DFT results

Calculations on atomic H adsorbed on TiN(111), with a full layer of O in the places of the next N (adsorbate density 1.08 nm^-2) with RPBE (remark: an idealized termination) yield a shortest adsorbate–surface H–O distance of 0.97 Å. With rev-vdW-DF2, we obtain for hydrogen adatom on the clean RuO₂ (110) surface (adsorbate density 0.85 nm^-2) a shortest adsorbate–surface H–O distance of 0.97 Å. With r2SCAN+rVV10, we obtain for atomic H adsorbed on hydroxylated α-Al2O3(1-102), with 4.1 terminal OH and 4.1 bridging OH per nm² (adsorbate density 0.82 nm^-2) a shortest adsorbate–surface H–O distance of 0.97 Å.